Computed values

BaCu3S3 (space group R-3)
functional: r²SCAN
lightness (L*): 51
a* (CIELAB colour): -2
CIELAB b*: -12
chroma in the CIE L*a*b* colour space: 12

PtRh2Y4 (space group R-3m, no. 166)
functional: r²SCAN
lightness (L*): 78
a* (CIELAB colour): -1
CIELAB b*: 14
chroma in the CIE L*a*b* colour space: 14